Calculated properties

With DFT-r2SCAN, we obtain for an O atom (bonded to 2 Ga and 1 Zn; 3.20 Å from the defect) at an O vacancy with one H 2.2 Å away (charge -1; as H on metal; the missing O was bonded to 1 Ga and 2 Zn; the metals nearest to the vacant site are Zn at 1.6 Å, Ga at 1.7 Å, Zn at 1.7 Å, Zn at 2.7 Å and Zn at 3.3 Å) in glassy InGaZnO₄ (remark: such values missed their lab check; a learned potential made the glass; it may ionize in a larger cell; metals trap two of the electrons, and in HSE06 such forms are almost never as stable as charge +1) a C_Q(¹⁷O) of 5.10 MHz and an asymmetry parameter η of the electric field gradient tensor of 0.55. Calculations on a pair made of a substitutional B impurity at the C site and a substitutional vanadium impurity at the Si site in 4H-carborundum (4H polytype, charge -1, spin 1/2, on the quasi-cubic site of C and the quasi-cubic site of Si, about Cs symmetry, nucleus: Si with 4 C at 1.86 to 1.90 Å, 3.0 Å from the atom with the most spin, mean of 2 alike) with DD-PBE0 on HSE06 geometries (remark: a mean over unlike nuclei or directions; sensitive to the k-mesh) yield a spin density integrated over the atom's Voronoi cell of 0.008 electrons. Calculations on the gas-phase ion-pair formation e⁻ + SbH2(NMe2) → SbH2⁻ + NMe2⁺ (rearranged) + e⁻ with B2GP-PLYP-D3(BJ)//ωB97X-D3(BJ) (remark: not checked against measurements) yield a 0 K thermochemical threshold energy of 6.55 eV. Calculations on Cr_Si in zincblende GeSi (an ordered alloy, charge 0, spin 1, about Td symmetry, nucleus: Ge with 4 Si at 2.40 Å, 6.05 Å from the atom with the most spin, mean of 12 alike) with DD-PBE0 on HSE06 geometries (remark: may be spin-contaminated) yield a spin density integrated over the atom's Voronoi cell of -0.014 electrons. Calculations on a Si atom (in ClH2Si; bonded to 2 H and Cl, and to F of the surface) of reacted SiH2Cl2 (split into ClH2Si (on Al and F) and Cl (on Al)) on AlN(0001), with three F for every four top Al atoms (coverage 1.00 per nm²) with r2SCAN ΔSCF on r2SCAN+rVV10 geometries (remark: not checked against measurements; the slab has an unscreened polarization field; other products may be lower) yield a Si 2p3/2 binding energy shift with respect to Si bound to 2 H and 2 Cl atoms in gaseous SiH₂Cl₂ of 0.97 eV, a Si 2p3/2 initial-state CLS (vs. Si bonded to 2 H and 2 Cl in gas-phase SiH₂Cl₂) of 1.83 eV and a final-state (relaxation) contribution to the Si 2p3/2 binding-energy shift vs Si bound to 2 H and 2 Cl in gaseous SiH₂Cl₂ of -0.86 eV. With r2SCAN+rVV10, we obtain for an N atom (in C4H13N2OV; bonded to 2 C and V; one of 2 alike) of the adsorbed product of the step O-V(NMe2)3* + H2O → O-V(NMe2)2(OH)* + HNMe2 (earlier: V(NMe2)4 binds at O-H and loses NMe2 as HNMe2) on silanol-terminated SiO₂ (α-cristobalite, (101) face) with 4.9 single ≡Si–OH sites per nm² (at a coverage of 0.61/nm²) (remark: the product may have lower forms) a d_min(N–C) of 1.44 Å, a d_max(N–C) of 1.46 Å, a N–V bond length of 1.82 Å and a height along the surface normal, measured from the adsorbate-free slab's topmost heavy atom of 2.6 Å. With DFT-HSE06, we obtain for the O interstitial near the amorphous Al₂O₃/bixbyite In₂O₃(001) interface (7.5 Å into the bixbyite In2O3 from interface 1, bonded to 1 In + 2 O at charge +2, bonded to 4 In at charge -2) (remark: one site in one model; one charge is only metastable; the defect moves or rebonds away from this site; its depth differs with its charge; this method missed its lab check; includes rebonding) a vertical level above valence band of bixbyite In2O3 (charge -1 to 0) of 0.54 eV, a structural relaxation energy after vertical charging, q = -1 to q = 0 of 2.34 eV and a total mass-weighted displacement, 0/-1 of 17.2 amu^½ Å. Calculations on the (Ta_Zr–Hᵢ) defect complex in m-zirconium oxide (charge -1, spin 1/2, about C1 symmetry, nucleus: Zr with 7 O at 2.07 to 2.26 Å, 3.53 Å from the atom with the most spin) with DFT-HSE06 (remark: not checked against measurements) yield a ⁹¹Zr nuclear quadrupole coupling constant (NQCC) of -18.8 MHz and a ηQ of 0.26. Calculations on Be_Ga in beta-gallia (charge +1, spin 1, on the Ga site with 4 O at a mean 1.84 Å, about C1 symmetry, nucleus: O with 3 Ga at 1.87 to 1.99 Å, 4.65 Å from the atom with the most spin) with DFT-HSE06 (remark: a lower, rearranged state exists) yield an isotropic ¹⁷O hyperfine constant A_iso of -23.6 MHz, a ¹⁷O anisotropic hfi parameter (A∥ − a)/2 of -18.0 MHz, an oxygen-17 quadrupole coupling constant (QCC) of 1.66 MHz, a ηQ of 0.02, a spin density integrated over the atom's Voronoi cell of 0.211 electrons and an integrated s spin density inside the atomic PAW sphere of 0.007 electrons. Calculations on the bimolecular surface reaction of RhCl(PF₃)₂ and BH₂ adsorbates to Rh(PF₃)₂ and BH₂Cl adsorbates on the (211) face of rhodium with harmonic transition-state theory on r2SCAN+rVV10//rev-vdW-DF2 (remark: the same calculation in rev-vdW-DF2 missed its lab check on barriers; a bond is so stretched that an adsorbate may be little more than its pieces; the barrier may be far too high, as the path may not begin at the reactant's lowest pose; the path may not begin at the reactant's pose; no saddle, as the path falls straight to the products; the slab's lower magnetic state isn't used) yield a log10 of the forward rate coefficient in s⁻¹ per surface site at 200 °C, for unit coverages of the reactants of 2.3, a log10 of the forward rate coefficient in s⁻¹ per surface site at 300 °C, for unit coverages of the reactants of 3.9 and a log10 of the forward rate coefficient in s⁻¹ per surface site at 400 °C, for unit coverages of the reactants of 5.1. With DFT-r2SCAN, we obtain for the (Al_Mg–B_Mg) defect complex in magnesium monoxide (charge +2, Cs symmetry, local vibrational mode: the 2nd highest of 4) (remark: its lab check passed, but had no case like this) a Δω_harm (¹¹B→¹⁰B at defect B) of 41.6 cm-1 and a harmonic isotopic shift on replacing ¹⁶O with ¹⁸O at a site 1.41 Å from the defect's B of -8.7 cm-1. Calculations on the reaction Ir(acac)(CO)2(g) + 1/2 CH3OH(g) → Ir(s) + Hacac(g) + 1/2 HCHO(g) + 2 CO(g) (Hacac: acetylacetone (enol), acac: acetylacetonate) with rev-vdW-DF2 (remark: this method missed its lab check, putting depositions too far uphill) yield an E_elec(products) − E_elec(reactants) of 1.65 eV, a Gibbs free energy of reaction at 200 °C and 1 bar partial pressure of each gas of 0.03 eV, a Gibbs free energy of reaction at 300 °C and 1 bar partial pressure of each gas of -0.26 eV and a Gibbs free energy of reaction at 400 °C and 1 bar partial pressure of each gas of -0.55 eV. With transition-state theory on RPBE with r2SCAN+rVV10's prefactor, we obtain for a single Pt adatom at a close-packed step of Al(100) (remark: the same calculation in r2SCAN+rVV10 missed its lab check on barriers; the prefactor is assumed, and may be tenfold off; only a scale, as the barrier is under 3 kT) an intralayer hop rate per path on the terrace, 25 °C of 1.3e+12 s⁻¹, an intralayer hop rate per path on the terrace, 100 °C of 1.6e+12 s⁻¹, an intralayer hop rate per path on the terrace, 250 °C of 1.9e+12 s⁻¹ and an intralayer hop rate per path on the terrace, 400 °C of 2.2e+12 s⁻¹. With r2SCAN with half a core hole, we obtain for an O atom (neighbours Ga at 1.84 Å (which has 4 O), Ga at 1.95 Å (5 O), Ga at 2.06 Å (5 O); 3.13 Å from the defect) at an O vacancy (charge 0; the missing O was bonded to 1 In, 1 Ga and 1 Zn; nearest metals Ga at 1.5 Å, In at 1.6 Å, Zn at 2.2 Å, Ga at 3.3 Å and Ga at 3.6 Å) in In-Ga-Zn oxide (amorphous, 1:4:1 metal atomic ratio) (smeared by 1 eV, energy axis anchored to the peak position measured for ZnO) (remark: such values missed their lab check; a learned potential made the glass) an O K-edge onset energy (σ = 0.25 Mb) of 532.38 eV, a center of gravity of the O K-edge absorption from 528 to 548 eV of 538.96 eV, an oxygen K-edge absorption peak energy (1st of 3 peaks) of 534.9 eV, an energy of the 2nd of 3 maxima in the oxygen K-edge X-ray absorption spectrum of 537.3 eV and an O K-edge absorption peak energy (3rd of 3 peaks) of 540.7 eV. Calculations on the etch step (*Si)2(*SiH)SiF + HF(g) + H2O(g) → (*Si)2SiF2 + *SiH2 + H2O(g) (HF breaking the Si-Si dimer bond, with H2O as the proton's relay; biaxially strained by +2%) on silicon (100) surface in the 2×1 reconstruction with one hydrogen atom at each end of every dimer (A_cell = 1.23 nm²) with r2SCAN+rVV10 (remark: not checked against measurements) yield an E(slab with both reactants co-adsorbed) − E(slab) − ΣE(isolated molecules) of -0.95 eV. With DD-PBE0, we obtain for H interstitial in 4:1:1 (In:Sn:Zn) amorphous In-Sn-Zn oxide (remark: a learned potential made the glass; not checked against measurements) a standard deviation over sites of the lowest single-hop barrier for proton transfer to another O, charge +1 of 0.22 eV. With RPBE//r2SCAN+rVV10, we obtain for the reaction OH* + phenol → OPh* + H2O (surface group's replacement) on hydroxyl-terminated hexagonal La₂O₃(0001) with a surface OH density of 10.0 nm⁻² (in-plane supercell area 1.20 nm²) (remark: not checked against measurements; the product isn't quite the equation's) a reaction energy after desorption of the gaseous product, relative to the separated reactants of -0.11 eV, a reaction energy to the adsorbed product state, referenced to the separated reactants, before desorption of -0.10 eV and a desorption energy of the gaseous product of -0.01 eV. With LAK on r2SCAN geometries, we obtain for an O atom (neighbours Zn at 1.95 Å (which has 4 O), Zn at 1.96 Å (4 O), Zn at 2.01 Å (4 O), Zn at 2.11 Å (4 O); 2.0 Å from the defect) at an O vacancy (charge +2; the missing O was bonded to 1 Ga and 3 Zn; nearest metals Zn at 2.0 Å, Zn at 2.1 Å, Zn at 2.1 Å, Ga at 2.5 Å and Zn at 3.2 Å) in In-Ga-Zn oxide (amorphous, 1:3:6 metal atomic ratio) (remark: such values missed their lab check; a learned potential made the glass) a C_Q(¹⁷O) of 1.84 MHz and an asymmetry parameter η of the electric field gradient tensor of 0.58. Calculations on the (Al_Hf–Liᵢ) defect complex in monoclinic hafnium dioxide (charge +1, spin 1/2, about C1 symmetry, nucleus: Li with 5 O at 1.88 to 2.08 Å, 1 Al at 2.41 Å and 2 Hf at 2.76 to 2.84 Å, part of the defect, 1.92 Å from the atom with the most spin) with DD-PBE0 on HSE06 geometries yield an isotropic HFCC of ⁷Li of -2.38 MHz, a dipolar HFCC A_dip of ⁷Li (A∥ = A_iso + 2A_dip) of 1.97 MHz, a ⁷Li quadrupolar coupling constant CQ of 0.16 MHz and a spin density integrated over the atom's Voronoi cell of -0.004 electrons. With HSE06 on r2SCAN geometries, we obtain for an In atom (bonded to 6 O; 3.94 Å from the defect) at an O vacancy with one H 4.0 Å away (charge -1; as H on metal; the missing O was bonded to 2 In and 2 Zn; the metals nearest to the vacant site are Ga at 1.6 Å, In at 1.6 Å, Zn at 2.1 Å, Ga at 3.2 Å and Zn at 3.4 Å) in In-Ga-Zn oxide (amorphous, 3:1:1 metal atomic ratio) (remark: such values missed their lab check, which had only other elements; a learned potential made the glass; it may ionize in a larger cell; metals trap two of the electrons, and in HSE06 such forms are almost never as stable as charge +1) a ¹¹⁵In quadrupolar coupling constant C_Q of -132 MHz. With r2SCAN+rVV10 on rev-vdW-DF2 geometries, we obtain for an ordered monolayer of the amine C8H19N (R-NH2 → RNH2*, R = octyl) on bare NiAl(110) (3.46 molecules per nm², 2 per cell) (remark: not checked against measurements) an average reaction energy per adsorbate (uncoated surface and gas as reference, negative = favourable) of -1.46 eV and a WF of the uncoated surface of 4.88 eV. Calculations on oxygen vacancy (V_O) in amorphous indium lanthanum oxide with In:La = 5:1 with HSE06 (relaxed in HSE06) (remark: a learned potential made the glass; probably too shallow; leaves out levels buried in the valence band; some of its traps are shallow in r2SCAN, and may ionise in a larger cell) yield a site-to-site spread (SD) of the occupied defect Kohn-Sham eigenvalue, charge state 0 of 0.37 eV. With LAK with a full core hole on r2SCAN geometries, we obtain for an O atom (of a hydroxyl; neighbours Zn at 2.04 Å (which has 4 O), Zn at 2.07 Å (4 O), In at 2.31 Å (6 O); H at 1.005 Å; 1.01 Å from the defect) at interstitial H (charge +1; as a hydroxyl; nearest metals Zn at 2.2 Å, Zn at 2.5 Å, In at 2.7 Å, In at 2.8 Å and Zn at 2.8 Å) in amorphous In-Zn oxide (In:Zn = 1:3) (1 eV broadening, energy scale calibrated to ZnO's measured peak) (remark: not checked against measurements; a learned potential made the glass) a height of the only peak in the O K-edge absorption cross-section of 1.19 Mb. With DD-r2SCAN, we obtain for the (Ge_Al–V_O) defect complex in α-aluminium oxide (total magnetization (μB): 1 for q = -2, 0 for q = -3) (remark: the same atoms are lower as another defect; a lower electronic state was found) an E(2−/3−) - E_VBM of 8.22 eV and an E_CBM - E(2−/3−) of 1.93 eV.